{"compound": "Ba2Br2O", "space_group": "Ibam", "method": "r²SCAN", "ρ_calc [g cm⁻³]": 4.70, "energy relative to competing phases [meV/atom]": -37, "E_coh [eV per atom]": 4.64}